DFT results

Q: What does r2SCAN give for CuMg2O3 [C2/m]?
A: The electron mass parallel to the b-axis is 1.0 m0, the electron mass 24° off the a-axis is 2.3 m0 and the conduction-band effective mass at 24° from the normal to the (001) plane is 35 m0.

Task: estimate the r2SCAN result for LiPdInF$_{6}$ [P4$_{2}$nm, No. 102].
Answer: electron effective mass along c 49 m0

Q: What does r2SCAN+rVV10 give for RbCuRuCl6 [C2]?
A: The m$_{e}$* along [101] is 12 m0, the effective mass m$_{n}$* for electrons 7° away from [10$\bar{1}$] is 23 m0 and the electron mass parallel to the b-axis is 26 m0.

Task: estimate the r2SCAN result for LiPuO$_{3}$ [Pnma, No. 62].
Answer: electron mass parallel to the b-axis 1.7 m0, electron effective mass along c 2.6 m0 and m$_{e}$*[100] 3.2 m0

Q: What does r2SCAN+rVV10 give for C$_{7}$H$_{5}$CuN$_{6}$S [P2$_{1}$/c, No. 14]?
A: The m$_{e}$* along [10$\bar{1}$] is 2.8 m0 and the effective mass m$_{n}$* for electrons 27° away from [101] is 11 m0.

Task: estimate the r2SCAN+rVV10 result for N2TeSe2 [C2/m].
Answer: m$_{e}$*[100] 0.14 m0 and electron mass parallel to the b-axis 0.14 m0

Q: What does r2SCAN+rVV10 give for ordered KSe$_{0.5}$S$_{2.5}$ [P1, No. 1]?
A: The effective mass m$_{n}$* for electrons 21° away from [01$\bar{1}$] is 0.74 m0, the effective mass m$_{n}$* for electrons 17° away from [110] is 2.0 m0 and the effective mass m$_{n}$* for electrons 24° away from [10$\bar{1}$] is 3.0 m0.

Task: estimate the r2SCAN+rVV10 result for BeIn$_{2}$Se$_{4}$ [I$\bar{4}$2m, No. 121].
Answer: conduction-band effective mass parallel to the ab plane 0.15 m0 and electron effective mass along c 0.28 m0